Computed values

According to r²SCAN, AgCu5 (P4/mmm, #123) has a mean density of states in a window of roughly ±0.2 eV centred on E_F of 0.289 states/eV per atom.
At the DFT-LDA level, TiZr2V (F-43m, #216) shows a mean density of states in a window of roughly ±0.2 eV centred on E_F of 2.033 states/eV per atom, an average Fermi velocity of 2.744 10⁵ m/s, a spin polarization ratio near the Fermi energy of -7.24 % and a maximum site-projected spin moment of 1.164 Bohr magnetons.
At the vdW-DF3-opt1 level, ZrIr2Zn (P4/mmm, #123) (under biaxial strain of -1.5% in the (110) plane) shows a mean density of states in a window of roughly ±0.2 eV centred on E_F of 0.219 states/eV per atom, an average Fermi velocity of 5.717 10⁵ m/s, a strain energy of 9.381 meV atom⁻¹ and a mean biaxial stress (tension positive) of -6.426 GPa.
According to DFT-LDA, BAl3Sb4 (R3m, #160) has a mean density of states in a window of roughly ±0.2 eV centred on E_F of 0.034 states/eV per atom.
According to PBEsol+SOC, WAl (P4/nmm, #129) (lattice fixed to that of WSi) has a mean density of states in a window of roughly ±0.2 eV centred on E_F of 0.473 states/eV per atom and an average Fermi velocity of 4.331 10⁵ m/s.
According to r²SCAN, Nb2In (I4/mmm, #139) has a mean density of states in a window of roughly ±0.2 eV centred on E_F of 0.742 states/eV per atom and an average Fermi velocity of 3.738 10⁵ m/s.
At the GGA-PBEsol level, SrGaB2O6 (R-3, #148) (under biaxial strain of +0.5% in the (0001) plane) shows a mean density of states in a window of roughly ±0.2 eV centred on E_F of 0.719 states/eV per atom, a strain energy of 0.401 meV atom⁻¹ and a mean biaxial stress (tension positive) of 0.973 GPa.
At the GGA-PBEsol level, BaCuPF (P4/nmm, #129) (lattice fixed to that of BaMnPF) shows a mean density of states in a window of roughly ±0.2 eV centred on E_F of 0.482 states/eV per atom.
At the r2SCAN+rVV10 level, dicobalt silicide (P-62m, #189) (lattice fixed to that of Pd2Si) shows a mean density of states in a window of roughly ±0.2 eV centred on E_F of 0.323 states/eV per atom, a spin polarization ratio near the Fermi energy of -33.72 % and a maximum site-projected spin moment of 1.855 Bohr magnetons.
At the HISS level, Cu2AsTe (P-6m2, #187) (lattice fixed to that of Pd2AsTe) shows a mean density of states in a window of roughly ±0.2 eV centred on E_F of 0.485 states/eV per atom and an average Fermi velocity of 8.181 10⁵ m/s.
According to HSE12s, NbRuSi2 (P4/nmm, #129) has a mean density of states in a window of roughly ±0.2 eV centred on E_F of 0.473 states/eV per atom.
According to MS-PBEl, MgYSc2O (P4/mmm, #123) has a mean density of states in a window of roughly ±0.2 eV centred on E_F of 0.602 states/eV per atom.
According to DFT-LDA, TiVGe (I4/mmm, #139) (uniaxial [100] strain of +0.5%) has a mean density of states in a window of roughly ±0.2 eV centred on E_F of 0.599 states/eV per atom.
According to AM05, La2AgIn3 (P3m1, #156) (3 GPa) has a mean density of states in a window of roughly ±0.2 eV centred on E_F of 0.439 states/eV per atom.
According to r²SCAN, CaAgZnSi2 (I-4m2) (+3% biaxial strain in the (001) plane, other dimensions held) has a mean density of states in a window of roughly ±0.2 eV centred on E_F of 0.204 states/eV per atom, a strain energy of 17.62 meV atom⁻¹ and a mean biaxial stress (tension positive) of 4.758 GPa.
According to HSE, Ni3AuSn2 (P-3m1, #164) has a mean density of states in a window of roughly ±0.2 eV centred on E_F of 0.278 states/eV per atom.